Computed values

WC predicts that V₂GaC MAX phase (+2% equibiaxial strain in (0001), other strain components zero) has a density of states within about 0.2 eV of the Fermi level of 0.580 states/eV per atom. DFT-r2SCAN gives V6Ga2C (I4/mmm) (+0.75% biaxial strain in the (100) plane) (remark: doubtful: the cells may differ in a second way, such as a distortion that only some of them made, so their differences needn't come from the stated change) a density of states within about 0.2 eV of the Fermi level of 0.697 states/eV per atom, an energy relative to the unstrained cell of -1.695 meV/atom and a mean in-plane stress, positive in tension of -0.711 GPa. rMS-RPBEl gives B2 PdAl (Pm-3m) (uniaxial [111] strain of -1%) a density of states within about 0.2 eV of the Fermi level of 0.312 states/eV per atom, a mean Fermi velocity of 10.56 10⁵ m/s, an energy relative to the unstrained cell of 1.074 meV/atom and a uniaxial stress, positive in tension of -2.495 GPa. r²SCAN+rVV10 gives tetragonal Co₄PtAl₅ (P4/mmm) (+1.6% isotropic strain within the (001) plane) a density of states within about 0.2 eV of the Fermi level of 0.417 states/eV per atom.